| crystal | theory | strain and crowding energy E_strain+crowding [eV per dimer] | IP [eV] |
|---|---|---|---|
| +1% strained surface with F-Si(O)(O)-O-Si(O)-CH3 dimers | DFT-PBE | 0.87 | 4.82 |
| H–Si–S–Si–OH dimers at +0.5% strain | DFT-PBE | 0.05 | 4.75 |